LAK + Landauer transport predicts that Cl substituting for Al at the Σ11 (113)[1-10] symmetric tilt grain boundary in L12 Al3Sc (0.9 at/nm² of solute) (remark: the same calculation in r2SCAN missed its lab check on pure metals' clean boundaries; may not be converged) has a ΔRA relative to the clean boundary of 0.070 fΩ m², a resistance–area product (RA) of 1.85 fΩ m², an average probability of electron reflection of 51.3 % and a Landauer conductance per unit area of 0.2781 ×10¹⁵ S/m².

r²SCAN+rVV10 gives wurtzite ZnO with Mg on 66.7% of the cation sites (stress-free, one quasi-random Mg32Zn16O48 cell) (remark: not checked against measurements) a k_t² of 20.5 %.

PBE0-D3(BJ) gives the gas-phase reaction AlHMe2 + HF → AlMe2F + H2 a reaction enthalpy at 298 K of -174.1 kJ mol⁻¹ and a ΔS(298 K, 1 bar) for the reaction of -14 J/(mol K).

ωB97M-V//ωB97X-D3(BJ) predicts that gaseous BiCl (name: bismuth monochloride) has a ΔE for cation relaxation from the neutral equilibrium structure of -0.08 eV and a ΔE for anion relaxation from the neutral equilibrium structure of -0.11 eV.